First-principles data

When orthorhombic TaTi3C2Ge2 [Pmm2] (uniaxial strain ε = +0.8% along [001]) is calculated with DFT-PBEsol (remark: doubtful: the average over energy may be far from the value at the Fermi level itself, and can even change the other way), the near-Fermi-level density of states (DOS, window half-width ≈ 0.2 eV) is 0.571 states/eV per atom. When tetragonal CaCuFeGe2 [I-4m2] (under biaxial strain of -1.2% in the (001) plane) is calculated with MN15-L (remark: not the ground state), the near-Fermi-level density of states (DOS, window half-width ≈ 0.2 eV) is 0.437 states/eV per atom, the near-EF spin polarization is -29.75 % and the largest atomic spin magnetic moment is 3.090 μ_B. We ran DFT-PBEsol on tetragonal Co3Mo2Al [P4/mmm] and found that its near-Fermi-level density of states (DOS, window half-width ≈ 0.2 eV) is 0.486 states/eV per atom, its arithmetic mean of the Voigt and Reuss shear moduli is 138.3 GPa, its polycrystalline Young's modulus (Hill) is 350.8 GPa, its elastic tensor component C11 is 469.2 GPa, its elastic tensor component C12 is 120.9 GPa and its elastic tensor component C13 is 178.4 GPa. When tetragonal Hf2VIn [P4/mmm] (under biaxial strain of -0.5% in the (001) plane) is calculated with optB88-vdW, the near-Fermi-level density of states (DOS, window half-width ≈ 0.2 eV) is 1.058 states/eV per atom and the mean Fermi speed is 2.891 10⁵ m/s. We ran DFT-PBEsol on hexagonal Y3RuGa3Ge2 [P-62m] and found that its near-Fermi-level density of states (DOS, window half-width ≈ 0.2 eV) is 0.371 states/eV per atom, its arithmetic mean of the Voigt and Reuss shear moduli is 61.71 GPa, its polycrystalline Young's modulus (Hill) is 152.5 GPa, its elastic tensor component C11 is 150.9 GPa, its elastic tensor component C12 is 47.48 GPa and its elastic tensor component C13 is 74.13 GPa. When monoclinic PtPd2Zn6 [C2/m] is calculated with r²SCAN+SOC, the near-Fermi-level density of states (DOS, window half-width ≈ 0.2 eV) is 0.240 states/eV per atom. We ran DFT-PBEsol on Ir5Au [Cmmm] (+2% biaxial strain in the (100) plane) and found that its near-Fermi-level density of states (DOS, window half-width ≈ 0.2 eV) is 1.324 states/eV per atom, its E(ε) − E(0) is 17.93 meV/atom and its average in-plane stress (tensile positive) is 9.494 GPa. When tetragonal MgRuCo2C [P4/mmm] (under biaxial strain of +1.5% in the (001) plane) is calculated with DFT-PBEsol, the near-Fermi-level density of states (DOS, window half-width ≈ 0.2 eV) is 0.979 states/eV per atom, the near-EF spin polarization is -66.45 %, the largest atomic spin magnetic moment is 0.906 μ_B, the magnetocrystalline anisotropy energy (MAE, easy axis positive) is -0.074 meV/atom, the magneto-crystalline anisotropy energy (MAE) per volume (positive values favour an easy axis) is -1.028 MJ/m³ and the mL (most magnetic element) is 0.022 μ_B. When orthorhombic Hf2TaVGe2 [Immm] is calculated with DFT-r2SCAN, the near-Fermi-level density of states (DOS, window half-width ≈ 0.2 eV) is 0.415 states/eV per atom. We ran DFT-HSE06 on tetragonal Cd2SnGeAs4 [I-42m] and found that its near-Fermi-level density of states (DOS, window half-width ≈ 0.2 eV) is 0.016 states/eV per atom. When hexagonal GaSe [P6_3/mmc] is calculated with DFT-HSE06, the near-Fermi-level density of states (DOS, window half-width ≈ 0.2 eV) is 0.270 states/eV per atom and the mean Fermi speed is 7.157 10⁵ m/s. When rhombohedral Hf2V3Rh [R-3m] (under biaxial strain of +1% in the (0001) plane) is calculated with DFT-r2SCAN, the near-Fermi-level density of states (DOS, window half-width ≈ 0.2 eV) is 0.519 states/eV per atom, the E(ε) − E(0) is 2.387 meV/atom and the average in-plane stress (tensile positive) is 2.325 GPa. We ran AM05 on tetragonal CaZr2Mo [P4/mmm] and found that its near-Fermi-level density of states (DOS, window half-width ≈ 0.2 eV) is 0.968 states/eV per atom and its mean Fermi speed is 2.458 10⁵ m/s. When Cu [Fm-3m] is calculated with AM05, the near-Fermi-level density of states (DOS, window half-width ≈ 0.2 eV) is 0.299 states/eV per atom and the mean Fermi speed is 10.82 10⁵ m/s. When tetragonal Ca2TaO4 [I4/mmm] (using the Sr2TaO4 cell parameters) is calculated with DFT-HSE06, the near-Fermi-level density of states (DOS, window half-width ≈ 0.2 eV) is 0.325 states/eV per atom. We ran DFT-PBEsol on Hf2InP [P63/mmc] and found that its near-Fermi-level density of states (DOS, window half-width ≈ 0.2 eV) is 0.288 states/eV per atom. We ran DFT-r2SCAN on BaCeCo2O6 [P4/mmm] and found that its near-Fermi-level density of states (DOS, window half-width ≈ 0.2 eV) is 0.714 states/eV per atom and its near-EF spin polarization is -67.91 %. When A15 Nb3Ge (under biaxial strain of -1% in the (111) plane) is calculated with DFT-PBEsol (remark: doubtful: the cells may differ in a second way, such as a distortion that only some of them made, so their differences needn't come from the stated change), the near-Fermi-level density of states (DOS, window half-width ≈ 0.2 eV) is 1.294 states/eV per atom, the E(ε) − E(0) is 1.574 meV/atom and the average in-plane stress (tensile positive) is -2.362 GPa. When tetragonal YLu2As3 [I4/mmm] is calculated with DFT (LDA), the near-Fermi-level density of states (DOS, window half-width ≈ 0.2 eV) is 0.111 states/eV per atom. When hexagonal InAl2C [P6_3/mmc] (under 6 GPa pressure) is calculated with DFT-PBEsol, the near-Fermi-level density of states (DOS, window half-width ≈ 0.2 eV) is 0.133 states/eV per atom. When rhombohedral Ga2Al2N3P [R3m] is calculated with DFT (LDA), the near-Fermi-level density of states (DOS, window half-width ≈ 0.2 eV) is 0.091 states/eV per atom. When Mg5Zr3 [I4/mmm] (-4.5% biaxial strain in the (001) plane) is calculated with DFT-HSE06, the near-Fermi-level density of states (DOS, window half-width ≈ 0.2 eV) is 0.729 states/eV per atom, the E(ε) − E(0) is 32.38 meV/atom and the average in-plane stress (tensile positive) is -5.611 GPa. When rhombohedral Mg4AuCu2Ga [R-3m] is calculated with r²SCAN+SOC, the near-Fermi-level density of states (DOS, window half-width ≈ 0.2 eV) is 0.260 states/eV per atom. When trigonal Ti2S3Te [P3m1] is calculated with rVV10, the near-Fermi-level density of states (DOS, window half-width ≈ 0.2 eV) is 0.400 states/eV per atom, the arithmetic mean of the Voigt and Reuss shear moduli is 22.63 GPa, the polycrystalline Young's modulus (Hill) is 56.87 GPa, the elastic tensor component C11 is 112.1 GPa, the elastic tensor component C12 is 28.96 GPa and the elastic tensor component C13 is 14.04 GPa.